{"formula": "CrMoF₇", "sg": "P1̄, triclinic", "xc": "r²SCAN+U+rVV10", "atomic volume [Å³/atom]": 12.5}